[r2SCAN on r2SCAN+rVV10 geometries] clean Si-Co-Si trilayer-terminated CoSi2(111), C atom (in C6H18N3Si; bonded to 3 H and N; one of 6 alike) of reacted SiH(NMe2)3 (split into C6H18N3Si (on Co and Si) and H (on Co)), surface coverage 0.91 nm⁻² (remark: other products may be lower): atoms-in-molecules (AIM) charge on C in the ground state = 0.32 e, Q_Bader of C (final state, incl. core-hole charge) = -0.82 e, core-hole-induced increase in the adsorbate's Bader electron count (overestimates CT) = 0.49, range of initial-state C 1s core-level shifts among like atoms (max − min) = 0.55 eV
[r2SCAN on r2SCAN+rVV10 geometries] Ir(111), with a quarter layer of O in fcc hollows (2×2), C atom (in C6H19N3Si; bonded to 3 H and N; one of 6 alike) of reacted SiH(NMe2)3 (rearranged), coverage 0.98 per nm² (remark: other products may be lower): atoms-in-molecules (AIM) charge on C in the ground state = 0.25 e, Q_Bader of C (final state, incl. core-hole charge) = -0.80 e, core-hole-induced increase in the adsorbate's Bader electron count (overestimates CT) = 0.43, range of initial-state C 1s core-level shifts among like atoms (max − min) = 0.77 eV
[r2SCAN on r2SCAN+rVV10 geometries] clean Mo(110) surface, C atom (in C8H10O2Ru; bonded to 2 H, C and Ru; one of 2 alike) of reacted tricarbonyl(2,3-dimethylbutadiene)ruthenium (split into C8H10O2Ru (on Mo) and CO (on Mo)), surface coverage 0.89 nm⁻² (remark: other products may be lower): atoms-in-molecules (AIM) charge on C in the ground state = -0.24 e, Q_Bader of C (final state, incl. core-hole charge) = -1.22 e, core-hole-induced increase in the adsorbate's Bader electron count (overestimates CT) = 0.77
[r2SCAN on r2SCAN+rVV10 geometries] clean Co(0001) surface, C atom (in C6H6N; bonded to H and 2 C, and to Co of the surface; one of 2 alike) of the adsorbed product of the step aniline → NHPh* + H* (aniline dissociates at a bond to H), surface coverage 1.19 nm⁻² (remark: the product may have lower forms): atoms-in-molecules (AIM) charge on C in the ground state = -0.10 e, Q_Bader of C (final state, incl. core-hole charge) = -1.28 e, core-hole-induced increase in the adsorbate's Bader electron count (overestimates CT) = 0.88
[r2SCAN on r2SCAN+rVV10 geometries] bare Si0.5Ge0.5(100) slab with surface dimers buckled in a p(2 × 2) pattern, C atom (in CH3; bonded to 3 H, and to Si of the surface) of reacted AlMe3 (split into C2H6Al (on Ge and Si) and CH3 (on Si)), surface coverage 0.82 nm⁻² (remark: one random arrangement of the alloy; other products may be lower): atoms-in-molecules (AIM) charge on C in the ground state = -0.69 e, Q_Bader of C (final state, incl. core-hole charge) = -1.39 e, core-hole-induced increase in the adsorbate's Bader electron count (overestimates CT) = 0.25
[r2SCAN on r2SCAN+rVV10 geometries] pristine α-Al2O3(0001), C atom (bonded to 3 H and Ga; C-Ga 1.99 Å) of intact adsorbed GaMe3, surface coverage 0.73 nm⁻² (remark: at best metastable, as a reacted form is lower): atoms-in-molecules (AIM) charge on C in the ground state = -0.44 e, Q_Bader of C (final state, incl. core-hole charge) = -1.23 e, core-hole-induced increase in the adsorbate's Bader electron count (overestimates CT) = 0.14
[r2SCAN on r2SCAN+rVV10 geometries] α-cristobalite SiO2(101) with 4.9 single silanols per nm², C atom (in C9H24N3Zr; bonded to 3 H and N; 3.3 Å above the adsorbate-free surface's top heavy atom) of the adsorbed product of the step O-H* + Zr(NEtMe)4 → O-Zr(NEtMe)3* + HNEtMe, coverage 0.61 per nm² (remark: the product may have lower forms): atoms-in-molecules (AIM) charge on C in the ground state = 0.37 e, Q_Bader of C (final state, incl. core-hole charge) = -0.76 e, core-hole-induced increase in the adsorbate's Bader electron count (overestimates CT) = 0.10
[r2SCAN on r2SCAN+rVV10 geometries] bare (100)-oriented silicon surface with asymmetric dimers in a primitive (2×2) pattern, C atom (in C2H5S; bonded to 2 H, C and S) of reacted EtSH (split into C2H5S (on Si) and H (on Si)), surface coverage 0.85 nm⁻² (remark: other products may be lower): atoms-in-molecules (AIM) charge on C in the ground state = -0.06 e, Q_Bader of C (final state, incl. core-hole charge) = -1.06 e, core-hole-induced increase in the adsorbate's Bader electron count (overestimates CT) = 0.25